## BiInSn2Te5 in Cmc21
r2SCAN+rVV10 shifted to the HSE06 gap results
refractive index at long wavelengths: 4.17
electronic permittivity: 17.4
refractive index at 589 nm: 5.40
birefringence at long wavelengths: 0.478
birefringence at 589 nm: 0.472
onset of direct absorption at 1 per μm: 1.46 eV

## Re2CaBa2N6 in C2/m
r2SCAN shifted to the HSE06 gap results
refractive index at long wavelengths: 2.31
electronic permittivity: 5.32
refractive index at 589 nm: 2.42
birefringence at long wavelengths: 0.291
birefringence at 589 nm: 0.319
Abbe number: 14

## LaBaCl5 in C2/c
r2SCAN+rVV10 shifted to the HSE06 gap results
refractive index at long wavelengths: 1.84
electronic permittivity: 3.38
refractive index at 589 nm: 1.87
birefringence at long wavelengths: 0.041
birefringence at 589 nm: 0.044
Abbe number: 41

## BaP3 in C2/m
r2SCAN+rVV10 shifted to the HSE06 gap results
refractive index at long wavelengths: 2.99
electronic permittivity: 8.94
refractive index at 589 nm: 3.59
birefringence at long wavelengths: 0.206
birefringence at 589 nm: 0.511
onset of direct absorption at 1 per μm: 1.64 eV

## Gd5O10Te2Cl3 in C2/m
r2SCAN shifted to the HSE06 gap results
refractive index at long wavelengths: 1.97
electronic permittivity: 3.88
refractive index at 589 nm: 2.01
birefringence at long wavelengths: 0.089
birefringence at 589 nm: 0.098
Abbe number: 34

## PuSrNa2S4 in P2/m
r2SCAN shifted to the HSE06 gap results
refractive index at long wavelengths: 2.29
electronic permittivity: 5.23
refractive index at 589 nm: 2.64
birefringence at long wavelengths: 0.247
birefringence at 589 nm: 0.502
onset of direct absorption at 1 per μm: 1.84 eV

## ZnHg2S3 in P3m1
r2SCAN shifted to the HSE06 gap results
refractive index at long wavelengths: 2.71
electronic permittivity: 7.33
refractive index at 589 nm: 2.77
birefringence at long wavelengths: 0.053
birefringence at 589 nm: 0.207
onset of direct absorption at 1 per μm: 0.99 eV

## Rb2AgVSe4 in Fddd
r2SCAN+rVV10 shifted to the HSE06 gap results
refractive index at long wavelengths: 2.38
electronic permittivity: 5.66
refractive index at 589 nm: 2.87
birefringence at long wavelengths: 0.142
birefringence at 589 nm: 0.200
onset of direct absorption at 1 per μm: 2.13 eV

## LuBr3 in C2/m
r2SCAN+rVV10 shifted to the HSE06 gap results
refractive index at long wavelengths: 1.89
electronic permittivity: 3.56
refractive index at 589 nm: 1.93
birefringence at long wavelengths: 0.028
birefringence at 589 nm: 0.032
Abbe number: 30

## RhInZnO4 in Imma
r2SCAN shifted to the HSE06 gap results
refractive index at long wavelengths: 2.17
electronic permittivity: 4.71
refractive index at 589 nm: 2.25
birefringence at long wavelengths: 0.060
birefringence at 589 nm: 0.076
onset of direct absorption at 1 per μm: 3.41 eV

## C26H42Si2 in P-1
r2SCAN+rVV10 shifted to the HSE06 gap results
refractive index at long wavelengths: 1.88
electronic permittivity: 3.53
refractive index at 589 nm: 2.06
birefringence at long wavelengths: 0.808
birefringence at 589 nm: 1.172
onset of direct absorption at 1 per μm: 3.30 eV

## BaMgBe2B2O6F2 in P-3c1
r2SCAN shifted to the HSE06 gap results
refractive index at long wavelengths: 1.63
electronic permittivity: 2.67
refractive index at 589 nm: 1.64
birefringence at long wavelengths: 0.038
birefringence at 589 nm: 0.039
Abbe number: 85

## C30H32Cl2Cu2N6O2S2 in C2/m
r2SCAN+rVV10 shifted to the HSE06 gap results
refractive index at long wavelengths: 1.91
electronic permittivity: 3.63
refractive index at 589 nm: 2.05
birefringence at long wavelengths: 0.392
birefringence at 589 nm: 0.601
onset of direct absorption at 1 per μm: 2.60 eV

## CsSmSnS3 in P21/m
r2SCAN+rVV10 shifted to the HSE06 gap results
refractive index at long wavelengths: 2.41
electronic permittivity: 5.83
refractive index at 589 nm: 2.62
birefringence at long wavelengths: 0.344
birefringence at 589 nm: 0.664
onset of direct absorption at 1 per μm: 1.85 eV

## RbMoO6As in Fddd
r2SCAN shifted to the HSE06 gap results
refractive index at long wavelengths: 1.84
electronic permittivity: 3.37
refractive index at 589 nm: 1.88
birefringence at long wavelengths: 0.104
birefringence at 589 nm: 0.114
Abbe number: 29

## Tl3SmHo2S6 in C2/m
r2SCAN+rVV10 shifted to the HSE06 gap results
refractive index at long wavelengths: 2.59
electronic permittivity: 6.73
refractive index at 589 nm: 2.78
birefringence at long wavelengths: 0.072
birefringence at 589 nm: 0.090
onset of direct absorption at 1 per μm: 3.15 eV

## Ca3Sc2Se6O18 in R-3c
r2SCAN shifted to the HSE06 gap results
refractive index at long wavelengths: 1.83
electronic permittivity: 3.34
refractive index at 589 nm: 1.86
birefringence at long wavelengths: 0.106
birefringence at 589 nm: 0.113
Abbe number: 38

## OsOBrCl in Imm2
r2SCAN+rVV10 shifted to the HSE06 gap results
refractive index at long wavelengths: 3.79
electronic permittivity: 14.3
birefringence at long wavelengths: 3.394
birefringence at 589 nm: 3.836
onset of direct absorption at 1 per μm: 1.88 eV
theoretical onset above band gap: 0.05 eV

## Mo2AgYO8 in C2/m
r2SCAN shifted to the HSE06 gap results
refractive index at long wavelengths: 2.26
electronic permittivity: 5.11
refractive index at 589 nm: 2.35
birefringence at long wavelengths: 0.093
birefringence at 589 nm: 0.114
Abbe number: 20

## Ra2AsBr in R-3m
r2SCAN+rVV10 shifted to the HSE06 gap results
refractive index at long wavelengths: 2.36
electronic permittivity: 5.55
refractive index at 589 nm: 2.78
birefringence at long wavelengths: 0.032
birefringence at 589 nm: 0.178
onset of direct absorption at 1 per μm: 1.86 eV

## RuCsHBr6 in P-1
r2SCAN+rVV10 shifted to the HSE06 gap results
refractive index at long wavelengths: 2.29
electronic permittivity: 5.23
refractive index at 589 nm: 2.86
birefringence at long wavelengths: 0.395
birefringence at 589 nm: 1.323
onset of direct absorption at 1 per μm: 1.76 eV

## C12H18CuN4O4 in P21
r2SCAN+rVV10 shifted to the HSE06 gap results
refractive index at long wavelengths: 1.71
electronic permittivity: 2.94
refractive index at 589 nm: 1.75
birefringence at long wavelengths: 0.094
birefringence at 589 nm: 0.107
Abbe number: 29

## VScSr2O6 in Fm-3m
r2SCAN shifted to the HSE06 gap results
refractive index at long wavelengths: 2.30
electronic permittivity: 5.27
refractive index at 589 nm: 2.45
onset of direct absorption at 1 per μm: 3.07 eV
theoretical onset above band gap: 0.40 eV
onset of direct absorption at 10 per μm: 3.29 eV

## ZrFr2S3 in Cmcm
r2SCAN+rVV10 shifted to the HSE06 gap results
refractive index at long wavelengths: 2.13
electronic permittivity: 4.54
refractive index at 589 nm: 2.26
birefringence at long wavelengths: 0.109
birefringence at 589 nm: 0.204
Abbe number: 8.7

## Ca2NaSbBr8 in P2/m
r2SCAN+rVV10 shifted to the HSE06 gap results
refractive index at long wavelengths: 2.01
electronic permittivity: 4.06
refractive index at 589 nm: 2.12
birefringence at long wavelengths: 0.020
birefringence at 589 nm: 0.022
Abbe number: 12

## PbK2GeCl6 in R3
r2SCAN+rVV10 shifted to the HSE06 gap results
refractive index at long wavelengths: 1.89
electronic permittivity: 3.59
refractive index at 589 nm: 1.97
birefringence at long wavelengths: 0.039
birefringence at 589 nm: 0.046
Abbe number: 16

## Y6SeO12 in R-3
r2SCAN shifted to the HSE06 gap results
refractive index at long wavelengths: 1.93
electronic permittivity: 3.74
refractive index at 589 nm: 1.97
birefringence at long wavelengths: 0.013
birefringence at 589 nm: 0.011
Abbe number: 41

## Dy2SmLi3Se6 in C2/m
r2SCAN shifted to the HSE06 gap results
refractive index at long wavelengths: 2.48
electronic permittivity: 6.13
refractive index at 589 nm: 2.65
birefringence at long wavelengths: 0.110
birefringence at 589 nm: 0.150
onset of direct absorption at 1 per μm: 3.41 eV

## Cd5GeCl12 in C2/m
r2SCAN+rVV10 shifted to the HSE06 gap results
refractive index at long wavelengths: 1.92
electronic permittivity: 3.68
refractive index at 589 nm: 1.97
birefringence at long wavelengths: 0.055
birefringence at 589 nm: 0.059
Abbe number: 28

## NaUTiO5 in C2/c
r2SCAN+U shifted to the HSE06 gap results
refractive index at long wavelengths: 1.89
electronic permittivity: 3.58
refractive index at 589 nm: 1.93
birefringence at long wavelengths: 0.044
birefringence at 589 nm: 0.048
Abbe number: 29

## HgSrNa2F8 in P2/m
r2SCAN shifted to the HSE06 gap results
refractive index at long wavelengths: 2.10
electronic permittivity: 4.40
refractive index at 589 nm: 1.77
birefringence at long wavelengths: 0.469
birefringence at 589 nm: 0.777
onset of direct absorption at 1 per μm: 1.08 eV

## CuPaS3 in Cmcm
r2SCAN shifted to the HSE06 gap results
refractive index at long wavelengths: 3.46
electronic permittivity: 12.0
refractive index at 589 nm: 4.52
birefringence at long wavelengths: 0.131
birefringence at 589 nm: 0.741
onset of direct absorption at 1 per μm: 1.10 eV